{"compound": "amorphous InGaZnO4 (cooled at 270 K/ps)", "system": "metal atom (of those within 4 Å) whose 1s level changes most at an O vacancy (charge +2)", "method": "r2SCAN ΔSCF", "remark": "not checked against measurements; a learned potential made the glass; some sites aren't minima in HSE06; some sites include a lasting rearrangement of the glass", "1σ spread of the In 3d core-level binding-energy shift over 13 sites where that atom is In [eV]": 0.26}
{"compound": "rutile TiO₂/HfO₂ (100) superlattice", "system": "3 and 1 cation planes in turn, stress-free, space group P2, the ideal rutile cell's axes, single domain at 0 K and fixed strain", "method": "r2SCAN+rVV10 with PBEsol's Born charges and ε∞", "remark": "this method missed its lab check; the cell is polar, so this may be a frozen ferroelectric's response; undoped rutile TiO2 comes out much too soft", "lowest principal static dielectric constant": 64.4, "second-largest principal static dielectric constant": 81.7, "largest principal static dielectric constant": 121}
{"compound": "trimethylsilylated α-cristobalite SiO₂(101) (2.4 OSiMe3/nm², 2.4 OH/nm²)", "system": "O atom (in C2H4O; bonded to C, and to Si of the surface; accepting an H bond from O) of reacted MeCHO (turned into C3H7O (with CH3 from the slab, on Si)), surface concentration Γ = 0.61 nm⁻²", "method": "r2SCAN on r2SCAN+rVV10 geometries", "remark": "one of several forms of this termination; other products may be lower", "ground-state Bader charge of O [e]": -1.39, "net Bader charge of the core-ionized oxygen atom, core-hole charge included [e]": -0.79, "Bader electrons gained by the adsorbate upon core-hole creation (overestimates the charge transfer)": 0.34}
{"compound": "Zn-substituted GaAs (F-43m, 3.7% Zn occupancy on the Ga site, 8.1×10²⁰ cm⁻³)", "system": "periodically repeated neutral dopants, lattice constants fixed at the undoped r2SCAN values", "method": "r²SCAN", "remark": "not checked against measurements", "computed bandgap shift caused solely by the dopants' lattice strain [eV]": 0.011}
{"compound": "IrAl", "space_group": "Pm3̄m", "system": "free-standing 1.82 nm thick (111) film, 21-atomic-layer slab with two Al-terminated surfaces", "method": "PBEsol + non-self-consistent spin-orbit coupling on rescaled r2SCAN geometries", "N(EF) [states/(eV atom)]": 0.234}
{"compound": "a shorted capacitor of wurtzite Ga0.67Sc0.33N (0001) between N-ended MoN(0001) electrodes", "system": "8 cation planes thick, ordered alloy with zigzag chains of the rarer cation, NiAs-type MoN strained to fit the film, abrupt single-domain model, at the interface that the polarization points toward", "method": "r2SCAN+rVV10", "remark": "not checked against measurements; an electrode reconstructed", "areal number density of film Sc to electrode Mo contacts [per nm²]": 3.5, "d_min(Sc_film–Mo_electrode) [angstrom]": 2.98, "mean contact distance d(Sc_film–Mo_electrode) [angstrom]": 2.98}
{"compound": "NbAs", "space_group": "I4₁md", "system": "free-standing 1.13 nm thick (112) film, thickness: 10 atomic layers, surfaces: nonequivalent, top termination: Nb, temperature: 300 K, current direction: [11̄0]", "method": "PBEsol on rescaled r2SCAN geometries", "remark": "not checked against measurements; functionals differ widely on its moments", "Sharvin conductance per unit width [G₀/nm]": 3.56, "ballistic conductance per unit cross-sectional area [×10¹⁵ S/m²]": 0.245, "ratio of ballistic conductance per cross-sectional area to that of the bulk": 3.99, "conductivity ratio σ/σ_bulk assuming equal, constant relaxation times": 1.52, "relative contribution of the majority spin channel to the total ballistic conductance [%]": 44}
{"compound": "Mo(NH₂)⁺ formation from gas-phase MoCl(NH₂) (e⁻ + MoCl(NH₂) → Mo(NH₂)⁺ + Cl + 2e⁻)", "method": "CCSD(T)//ωB97X-D3(BJ)", "remark": "not checked against measurements", "thermochemical reaction threshold ΔE(0 K) [eV]": 11.18}
{"compound": "GaAs", "system": "Be substitutional on Ga (Be_Ga), charge state -1", "method": "r2SCAN + T-matrix", "remark": "not checked against measurements; the defect's scattering is probably a little low; a weak resonance can come from the cell's size", "ν_res for phonon scattering [THz]": 3.6}
{"compound": "MgAl2O4 spinel", "space_group": "Fd-3m", "system": "Fe on Mg's site", "method": "r2SCAN with HSE06 band edges", "remark": "such peaks were too low in GaN; this method missed its lab check on levels", "peak emission energy Eem for hole capture at charge 0 (if radiative) [eV]": 2.69}
{"compound": "β-Ga2O3 (C2/m) with Zr on 4.17% of the Ga sites (1.6×10²¹ cm⁻³)", "system": "periodic array of neutral dopants, site beside 6 O, at the undoped r2SCAN lattice, site symmetry m, no spin-orbit coupling", "method": "LAK on r2SCAN geometries", "remark": "not checked against measurements", "Fermi level relative to the conduction band minimum [eV]": 1.293}
{"compound": "V_O–N complex near the a-Al₂O₃/a-InGaZnO₄ interface", "system": "1.2 angstroms inside the Al₂O₃ (amorphous) from interface 1", "method": "r²SCAN", "remark": "one site in one model; the glass itself may hold the carrier; includes a wider rearrangement of the stack; the same calculation in HSE06 missed its lab check", "E(+2/0) − EV, with EV of amorphous InGaZnO₄ [eV]": 0.90}